crystal & space group & case & functional & remark & result \\
\hline
Sc2SbS & R3m & (11-20) surface, 3.7 Å film & r2SCAN+SOC & - & density of states within about 0.2 eV of the Fermi level 0.626 states/eV per atom \\
RhPtGe2 & Pmn21 & - & DFT (LDA) & - & density of states within about 0.2 eV of the Fermi level 0.196 states/eV per atom \\
RuWV4 & Cmmm, orthorhombic & (100) facet, 4.2 Å film & DFT-PBEsol & - & density of states within about 0.2 eV of the Fermi level 1.353 states/eV per atom \\
YB6 & Pm-3m & (110) surface, 14.4 Å film & SCAN+rVV10 & - & density of states within about 0.2 eV of the Fermi level 0.172 states/eV per atom \\
RuMoGe & P-6m2, hexagonal & - & r2SCAN+D3(BJ)+SOC & - & density of states within about 0.2 eV of the Fermi level 0.363 states/eV per atom; mean Fermi velocity 5.308 10⁵ m/s \\
Ni8PtCo2 & C2/m, monoclinic & (001) facet, 16.1 Å film & BEEF-vdW & - & density of states within about 0.2 eV of the Fermi level 1.220 states/eV per atom; spin polarisation near the Fermi level -75.44 %; largest spin moment on one atom 1.963 μB \\
GaNi2Sc3 & P4/mmm, tetragonal & (110) facet, 9.0 Å film & DFT (LDA) & - & density of states within about 0.2 eV of the Fermi level 0.726 states/eV per atom \\
AlZnBa2 & R3m, rhombohedral & - & BEEF-vdW & - & density of states within about 0.2 eV of the Fermi level 1.121 states/eV per atom; mean Fermi velocity 2.312 10⁵ m/s \\
AlGa2Au3 & Pmmn, orthorhombic & (001) facet, 15.7 Å film & DFT-HSE06 & - & density of states within about 0.2 eV of the Fermi level 0.239 states/eV per atom \\
HgSb2 & I4_1/amd, tetragonal & - & HSE12s & doubtful & density of states within about 0.2 eV of the Fermi level 0.302 states/eV per atom \\
NiNb2 & I4/mcm, tetragonal & - & r2SCAN+rVV10 & - & density of states within about 0.2 eV of the Fermi level 1.088 states/eV per atom \\
CrMo2VN4 & P3m1, trigonal & (11-20) facet, 6.9 Å film & DFT-PBEsol & - & density of states within about 0.2 eV of the Fermi level 0.677 states/eV per atom \\